Computed values

DFT (PBEsol) gives a (001) slab of scandium telluride (Sc<sub>3</sub>Te<sub>4</sub>) (space group C2/m, monoclinic) (slab thickness = 6.3 Å) a near-Fermi-level density of states (DOS, window half-width ≈ 0.2 eV) of 0.654 states/eV per atom. DFT (PBEsol) predicts that a (001) slab of PdIn intermetallic (space group P2<sub>1</sub>3, cubic) (slab thickness = 10.4 Å) has an E<sub>surf</sub> of 1.1 J/m^2. hybrid DFT (HSE06) gives a neutral zinc vacancy defect (14-fold site) in Y<sub>4</sub>Zn<sub>3</sub>Ga intermetallic (space group R-3m, rhombohedral) (calculated in a cell of 32 atoms) a near-Fermi-level density of states (DOS, window half-width ≈ 0.4 eV) of 0.580 states/eV per atom. DFT (PBEsol) predicts that a film, in (010) orientation, of MoPt<sub>5</sub> intermetallic (approximately 12 Å thick, with Ir on the outermost Pt sites) has an average nearest-neighbour interatomic distance of 2.628 Å, a distance between the outermost atomic planes of 9.466 Å and a substituent–host NN distance in the slab of 2.543 Å.